DFT results

With r2SCAN+rVV10, we obtain for the reaction O-SiHCl2* + H2 → O-SiH2Cl* + HCl (co-reactant's ligand exchange; following O-H* + SiHCl3 → O-SiHCl2* + HCl; the grafted Si is bonded to one O of the surface) on α-cristobalite SiO2(101) with 4.9 single silanols per nm² (1.63 nm² cell) (remark: this method missed its lab check on barriers) an activation barrier (from the adsorbed state) of 2.03 eV, a transition-state energy (relative to the separated reactants) of 1.98 eV and a reverse barrier (from the adsorbed products) of 1.11 eV.
With rev-vdW-DF2//r2SCAN+rVV10, we obtain for the reaction Si-H* + Ta(OEt)5 → Si-Ta(OEt)4* + EtOH (ligand exchange on a hydrogen-ended surface) on Si(100)-(2×1), with one H on each dimer atom (1.18 nm² cell) (remark: not checked against measurements; crowded by its periodic images) an activation barrier (from the adsorbed state) of 1.01 eV, a transition-state energy (relative to the separated reactants) of 0.19 eV and a reverse barrier (from the adsorbed products) of 0.36 eV.
Calculations on the reaction SnH3* → SnH2* + H* (decomposition of an adsorbed fragment; the group's H moves to a surface Ge atom that is bonded to its site, and its Sn atom bonds to a surface Ge atom that is bonded to its site) at neighbouring atoms of two dimers in one row (Ge-SnH3 and Ge-H) on clean Ge(001)-(2×1) apart from the reaction site (surface cell area 2.56 nm²) with RPBE//r2SCAN+rVV10 (remark: r2SCAN+rVV10 missed its lab check on barriers; a state with two lone dangling bonds may have a lower, spin-polarized form) yield an activation barrier (largest rise from a minimum to a saddle) of 0.30 eV and a reverse barrier (largest rise from a minimum to a saddle) of 0.15 eV.
With r2SCAN+rVV10, we obtain for the reaction Al-N-H* + Si2Cl6 → Al-N-Si(SiCl3)Cl2* + HCl (next cycle's ligand exchange; following N-H* + AlMe3 → N-AlMe2* + CH4 and then N-AlMe2* + NH3 → N-AlMe(NH2)* + CH4 and then N-AlMe(NH2)* + NH3 → N-Al(NH2)2* + CH4; the grafted Al is bonded to one N and two NH2 of the surface; SiCl3 = trichlorosilyl) on β-Si3N4(0001) with respective NH2 and NH surface densities of 6.0 and 6.0 nm⁻² (1.50 nm² surface cell) (remark: this method missed its lab check on barriers; a higher saddle may lie on the way) an activation barrier (from the adsorbed state) of 1.38 eV, a transition-state energy (relative to the separated reactants) of -0.33 eV and a reverse barrier (from the adsorbed products) of 1.13 eV.